Computed values

- the reaction RhCl(PF3)2* → RhCl(PF3)* + PF3* on Rh(111): harmonic transition-state theory on r²SCAN+rVV10//rev-vdW-DF2 (remark: the same calculation in rev-vdW-DF2 missed its lab check on barriers; it probably has a faster way to split; the slab's lower magnetic state isn't used) lg(k_fwd/s⁻¹) at 200 °C 11.1, lg(k_fwd/s⁻¹) at 300 °C 11.5, lg(k_fwd/s⁻¹) at 400 °C 11.7, log10 of the reverse rate coefficient in s⁻¹ per surface site at 300 °C, for unit coverages of the reacting species 6.8, log10 of the reactive uptake coefficient per gas-surface collision at T = 300 °C 0.0
- metathesis reaction Nb(CH₃)₃Cl₂ + Si₂H₆ → NbH(CH₃)₂Cl₂ + CH₃SiH₂SiH₃ in the gas phase: CCSD(T)//ωB97X-D3(BJ) (remark: not checked against measurements) 298 K reaction enthalpy -3.2 kJ mol⁻¹
- Si, Pt_Si-As_Si associate, charge 0, spin 1/2, about Cs symmetry, nucleus: As with 3 Si at 2.37 to 2.38 Å and 1 Pt at 2.43 Å, part of the defect, 2.43 Å from the atom with the most spin: PBEsol on HSE06 geometries quadrupole coupling constant e²qQ/h of ⁷⁵As -103 MHz, ∫(ρ↑ − ρ↓) dV over the atom's Voronoi cell 0.017 electrons
- NH₃-induced splitting of the Si–N bond in a water-solvated silicon nitride cluster (Si(OH)₃-N(SiH₃)₂), associative pathway, 3 additional explicit waters, etchant concentration 1 mol/L: ωB97M-V/SMD//B3LYP-D4 (remark: this method missed its lab check; the change with temperature is unreliable; ωB97M-V's Si-N barriers are far below those from measured etch rates) ΔG‡(80 °C, largest rise from reactants or any earlier minimum) 123.4 kJ mol⁻¹, common logarithm of the transition-state theory (TST) rate per bond per second in 1 molar etchant at 80 °C -5.4
- 4H-SiC (P63mc), interstitial C next to interstitial H, 4H polytype, charge +1, Cs symmetry, local vibrational mode: the 2nd highest of 6, mainly a stretch of C-C: RPBE at r²SCAN's lattice mode frequency (harmonic) 1526 1/cm
- clean tungsten (110) surface, reaction HfCp(OMe)3 → Hf(C5H5)(OMe)2* + OMe* (HfCp(OMe)3 = (cyclopentadienyl)trimethoxohafnium) at a full inhibitor layer of acetic acid (bound by AcOH → C2H3O2* + ½ H2; 7.4 per nm²), less one molecule per cell,, 1.48 nm² supercell, gas pressure 10 Pa: transition-state theory on r²SCAN+rVV10 (remark: not checked against measurements; from a constrained structure, not a true saddle; the final products' energy is unknown; the inhibitors move aside, over an unknown barrier; with estimated vibrations) log₁₀ of the net reaction rate per surface site (s⁻¹) at 150 °C, side reactions ignored -43.0, log₁₀ of the net reaction rate per surface site (s⁻¹) at 250 °C, side reactions ignored -36.0, log₁₀ of the net reaction rate per surface site (s⁻¹) at 350 °C, side reactions ignored -31.2
- gas-phase reaction GaH2(NHtBu) → GaH2(NH2) + Me2C=CH2: r²SCAN-D4//PBE0-D3(BJ) (remark: not checked against measurements) one-step enthalpic barrier at 298 K 288.6 kJ mol⁻¹
- calcium-doped ZrO₂ in the polar Pca2_1 phase, Ca on 3.12% of cation sites with compensating V_O on 1.56% of O sites, (111) thin film under -2% biaxial strain, one quasirandom Zr₃₁CaO₆₃ supercell: r²SCAN+rVV10 mean Bader net atomic charge on calcium 1.58 e, mean Bader net atomic charge on zirconium 2.68 e, mean Bader net atomic charge on oxygen -1.34 e
- TiN(100) (clean surface), reaction Ru(PhEt)(Et-chd) → Ru(PhEt)* + Et-chd* (Ru(PhEt)(Et-chd) = (1-ethyl-1,4-cyclohexadiene)(ethylbenzene)ruthenium) at a full inhibitor layer of butylphosphonic acid (bound by BuPO3H2 → PC4H10O3* + ½ H2; 5.6 per nm²), less one molecule per cell,, 1.78 nm² supercell, gas pressure 10 Pa: transition-state theory on rev-vdW-DF2//r²SCAN+rVV10 (remark: not checked against measurements; a surface atom is drawn up, over an unknown barrier; from a constrained structure, not a true saddle; its electronic state is in doubt; the final products' energy is unknown; with estimated vibrations) log₁₀ of the net reaction rate per surface site (s⁻¹) at 150 °C, side reactions ignored -101.6, log₁₀ of the net reaction rate per surface site (s⁻¹) at 250 °C, side reactions ignored -82.5, log₁₀ of the net reaction rate per surface site (s⁻¹) at 350 °C, side reactions ignored -69.4
- a 5-layer stack of WSe2 in AbA BcB CaC AbA CaC stacking, sites lettered from the bottom, anions in capitals: optB86b-vdW (remark: not checked against measurements) interlayer spacing between layers 1 and 2 from the bottom (nearest atomic planes) 3.197 Å, interlayer spacing between layers 2 and 3 from the bottom (nearest atomic planes) 3.196 Å, interlayer spacing between layers 3 and 4 from the bottom (nearest atomic planes) 3.196 Å, interlayer spacing between layers 4 and 5 from the bottom (nearest atomic planes) 3.197 Å
- otherwise H-covered Ge(001)-2×1, strained by −1.5% in its plane, reaction Cl* + H* → HCl(g) (recombinative desorption) with one atom from each of two neighbouring top atoms that aren't dimerised (GeH-Cl and GeH-H), 2.48 nm² cell: rev-vdW-DF2//r²SCAN+rVV10 (remark: r2SCAN+rVV10 missed its lab check on barriers; a lower path may exist) activation energy 1.67 eV, backward barrier from the adsorbed products 1.34 eV
- Ba-substituted Pbca ZrO₂ (antipolar orthorhombic), Ba/(all cations) = 3.12%, compensating O vacancy site fraction = 1.56%, on a (001) polar-phase template at 0% epitaxial strain, in its own energetically favored orientation, one Zr₃₁BaO₆₃ quasirandom configuration: r²SCAN+rVV10 (remark: not checked against measurements) ΔE relative to the polar Pca2_1 film -13.1 meV per formula unit
- Al₃Ir (P6₃/mmc), paired Al and Ir vacancies: r²SCAN (remark: not checked against measurements; a lower path may exist; the crystal distorts easily, so it may depend on the cell) ΔV_m for basal-plane hops 7.7 Å^3, Vineyard attempt frequency in the basal plane 11 THz, modulus of the saddle-point imaginary phonon frequency for migration perpendicular to the c axis 1.8 THz
- NH₂/r-TiO₂(110) (clean), adsorbed as the whole molecule, 0.87 per square nanometre: r²SCAN+rVV10 length of the shortest adsorbate-to-surface N-Ti bond 2.18 Å, maximum change in N–H bond length upon adsorption -0.006 Å
- gas-phase reaction Ru(C2H5)Cp(CO)2 → RuHCp(CO)2 + C2H4: CCSD(T)//PBE0-D3(BJ) (remark: the same calculation in ωB97M-V missed its lab check on main-group barriers; a bond opens before this saddle, over an unknown barrier) enthalpy barrier at 298 K for one step 197.9 kJ mol⁻¹
- gaseous Si(OEt)3, name: triethoxosilicon: binary-encounter-Bethe (BEB) theory on Hartree-Fock orbitals with an ωB97M-V threshold (remark: not checked against measurements) electron-impact TICS at 8 eV 0.0954 Å², electron-impact TICS at 10 eV 0.377 Å², electron-impact TICS at 12 eV 0.621 Å², electron-impact TICS at 15 eV 2.02 Å², electron-impact TICS at 20 eV 6.45 Å², electron-impact TICS at 30 eV 13.9 Å²
- Si–O bond cleavage in Si(OH)₂F-OSiH₃ (a cluster model of SiO₂) by NH₂O⁻ in aqueous solution, associative pathway, 3 additional explicit waters, etchant concentration 1 mol/L: LC-ωPBE-D3(BJ)/SMD//B3LYP-D4 (remark: this method missed its lab check) free energy of the pre-reaction complex with respect to the isolated reactants at 25 °C -39.7 kJ mol⁻¹, activation free energy from the separated reactants to the first transition state (Si–O bond formation) at 25 °C 1.2 kJ mol⁻¹, G(adduct intermediate) − G(separated reactants) at 25 °C -29.4 kJ mol⁻¹, Gibbs energy at 25 °C of the second transition state, where the silicon–oxygen bond breaks, referenced to infinitely separated reactants 28.7 kJ mol⁻¹, ΔG of the product complex vs. separated reactants (25 °C) -10.0 kJ mol⁻¹
- pre-reaction complex of the gas-phase ligand exchange ZnCl₂ + Al(C₂H₅)₃ → Zn(C₂H₅)Cl + Al(C₂H₅)₂Cl, singlet spin state: ωB97X-D3(BJ) entropy with respect to the infinitely separated reactants (298 K, 1 bar) -169.3 J/(mol K), r(Zn-C) for the shorter additional inter-reactant bond 2.58 Å, Mayer bond order of the shorter additional Zn-C bond between the two reactants 0.18, d(Zn–C) of the longer extra bond linking the two reactants 2.59 Å, MBO(Zn–C) for the longer additional inter-reactant bond 0.18, q_Hirshfeld (first reactant fragment) 0.09 e
- clean copper (111) surface, reaction SiH3(NiPr2) → C6H16NSi* + H* (by C-H scission; SiH3(NiPr2) = (diisopropylamino)silane), 0.88 nm² supercell, gas pressure 10 Pa: transition-state theory on r²SCAN+rVV10 (remark: this method missed its lab check on sticking probabilities; with estimated vibrations) log₁₀ of the Arrhenius prefactor for the surface reaction starting from the adsorbed state, in s⁻¹, at 250 °C 13.4, common logarithm of the forward reaction rate coefficient (per second, from the adsorbed state) at 250 °C 3.4
- Si• with Ge, O and Si back bonds near the interface of HfO₂/SiO₂ on Si₀.₅Ge₀.₅(001) coherently strained to Si, 0.7 Å into the Si0.5Ge0.5 from interface 1, the upper (001) face of Si0.5Ge0.5 against SiO2, total charge 0, reaction: Si• + HF → Si-F + H: r²SCAN+rVV10 (remark: one path at one site in one model; the released atom ends up bonded, not free; not checked against measurements) initial-state energy on the reaction path, measured from the bare neutral dangling bond and isolated HF -0.37 eV, E_TS relative to neutral DB + HF(g) 0.62 eV, final-state energy relative to the isolated neutral dangling bond and gas-phase HF -1.09 eV, asymptotic reaction energy (separated reactants to separated products) -0.23 eV
- MnP-type NiSi (Pnma), r2SCAN structure, axes b < a < c: LAK ballistic conductance per unit area across the (001) plane 0.510 ×10¹⁵ S/m², ballistic conductance per unit area across the (100) plane 0.631 ×10¹⁵ S/m², ballistic conductance per unit area across the (010) plane 0.559 ×10¹⁵ S/m², ballistic conductance per unit area across the (110) plane 0.599 ×10¹⁵ S/m², ballistic conductance per unit area across the (101) plane 0.619 ×10¹⁵ S/m², ballistic conductance per unit area across the (011) plane 0.559 ×10¹⁵ S/m²
- non-crystalline SiOCN with 11 atom % H (represented by Si₄₀O₄₀N₁₈C₁₀H₁₄), reaction Si-N + H2O → Si-OH + H-N of one molecule with one Si-N bond, one site chosen for a low-lying product: 1.75 Å bond, attacked Si with 2 O and 2 N neighbors, leaving N with 3 Si neighbors, angles to the bond 125° and 126°: r²SCAN on r²SCAN+rVV10 geometries (remark: the same calculation in r2SCAN+rVV10 missed its lab check on reaction energies; the glass is a bond-switching model) ΔE_r with respect to the isolated gas molecule and the empty glass host (exothermic if < 0) -1.40 eV
- La₂Ni₂In (P4/mbm), cell and coordinates from the r²SCAN meta-GGA: r²SCAN ballistic conductance per unit area across the (001) plane 0.505 ×10¹⁵ S/m², ballistic conductance per unit area across the (100) plane 0.423 ×10¹⁵ S/m², ballistic conductance per unit area across the (110) plane 0.439 ×10¹⁵ S/m², ballistic conductance per unit area across the (101) plane 0.510 ×10¹⁵ S/m², ballistic conductance per unit area across the (111) plane 0.510 ×10¹⁵ S/m²
- Cu_4 cluster on α-cristobalite SiO₂(101) functionalized with F at 4.9 per nm², lowest-lying isomer found, unreacted with the support: HSE06+D3(BJ)//r²SCAN+rVV10 (remark: the same calculation in r2SCAN+rVV10 missed its lab check) average adatom–adatom binding energy per atom of the cluster, isolated-adatom reference (positive = attractive) 1.33 eV, E_bind per atom, free-atom reference (positive = stable) 1.55 eV, binding energy relative to separate adsorbed clusters of 2 and 2 atoms (positive if bound) 1.47 eV